Calculated properties

Formula; Space group; Functional; Highest polar longitudinal frequency [cm-1]
Ga2Mg2Se2S3; P-3m1; r2SCAN and r2SCAN+rVV10; 462
BaBPO5; P3221; r2SCAN meta-GGA; 1249
La2AlN3; C2/c; r2SCAN meta-GGA; 888
W7MoSe16; P-6m2; r2SCAN and r2SCAN+rVV10; 334